First-principles data

Calculations on Pd6NiAu (space group P4/mmm) (spins alternating (001) planes) with DFT-PBEsol (remark: doubtful) yield a magnetization M of 0.00 μ_B/atom.
With DFT-PBEsol, we obtain for CrSe (space group P6$_3$/mmc, hexagonal) a magnetization M of 1.67 μ_B/atom.
Calculations on CoCuO$_4$ (space group I4$_1$md, tetragonal) (8 GPa) with HSE03 yield a magnetization M of 0.41 μ_B/atom.
With r²SCANh, we obtain for LiLu2FeO6 (space group R-3) (spins 120° spiral) a magnetization M of 0.00 μ_B/atom.
With DFT-HSE06, we obtain for V2OF5 (space group C2) a magnetization M of 0.38 μ_B/atom.
With DFT-r2SCAN, we obtain for Ni7Co (space group R-3m) (on the lattice of Mn7Co) (remark: doubtful: a control may not isolate what it is meant to, or may not be quite as described) a magnetization M of 0.87 μ_B/atom.
With HSE12s, we obtain for RaMnWO6 (space group P312) (at 6 GPa) a magnetization M of 0.33 μ_B/atom.
Calculations on Cr$_2$Cu$_3$Ge (space group P6$_3$/mmc, hexagonal) with WC (remark: not the ground state) yield a magnetization M of 1.18 μ_B/atom.
With DFT-PBEsol, we obtain for Sb$_4$MnSe$_8$ (space group R$\bar{3}$m, rhombohedral) (ε$_{biax}$ = +2.4% in the (0001) plane, all other strains zero) a magnetization M of 0.29 μ_B/atom.
Calculations on MnCoZn$_4$ (space group Immm, orthorhombic) (using the MnRuZn$_4$ cell parameters) with HSE12 yield a magnetization M of 1.00 μ_B/atom.
With PBEsol+U, we obtain for CoGa$_2$S$_4$ (space group I$\bar{4}$, tetragonal) (two-up, one-down spin sequence) a magnetization M of 0.14 μ_B/atom.
Calculations on CsK$_2$Cr$_3$Te$_6$ (space group C2/m, monoclinic) (ferromagnetic (100) planes stacked antiferromagnetically) with DFT-HSE06 yield a magnetization M of 0.00 μ_B/atom.